DFT results

r²SCAN run on wurtzite-derived BeSiN2 finished: formation energy = -1.4 eV per atom
r2SCAN+rVV10 run on Ge2SiSe6 (space group No. 15) finished: formation energy = -0.3 eV per atom
r2SCAN+rVV10 run on MgPd2Si (space group No. 63) finished: formation energy = -0.7 eV per atom
r²SCAN run on NaCd (space group No. 227) finished: formation energy = -0.1 eV per atom
r2SCAN+rVV10 run on RbCd4P3 (space group P4/mmm) finished: formation energy = -0.3 eV per atom
r2SCANh run on Ba2NH (space group No. 166) finished: formation energy = -0.7 eV per atom
r2SCAN+rVV10 run on LiZr3In4 (space group No. 139) finished: formation energy = -0.4 eV per atom
r2SCANh run on Hg2CdTe2Se (space group No. 156) finished: formation energy = -0.4 eV per atom